Compound & Space group & Method & Remark & Net moment [μB/atom] \\
\hline
ordered Mg₀.₄Hg₀.₂Zn₀.₄Se & C2 & r²SCAN+rVV10 & - & 0.00 \\
K₃B₆O₁₀Cl & R3m & r²SCANh & - & 0.00 \\
ScHf₅ & P6̄2m & r2SCAN meta-GGA & - & 0.00 \\
Sb₅Se & Imm2 & r²SCAN+rVV10 & - & 0.00 \\
HfSb & Cmcm & r2SCAN meta-GGA & - & 0.00 \\
DyHfB4 & P6/mmm & r2SCAN meta-GGA & 4f moments left out & 0.00 \\
HfTi2Sb & P42/mmc & r2SCAN meta-GGA & the magnetic order is undecided & 0.57 \\
Ti₃VO₈ & C222 & r²SCAN+U & the magnetic order is undecided & 0.08 \\
Mn₁₃Fe₂ & P1̄ & r2SCAN meta-GGA & - & 0.00 \\
DyAlCO & R-3m & r²SCAN+rVV10 & 4f moments left out & 0.00 \\
Li2In2SiS6 & Cc & r²SCAN+rVV10 & - & 0.00 \\
Na₄GaAl₂Si₃O₁₂I & Cc & r2SCAN meta-GGA & - & 0.00 \\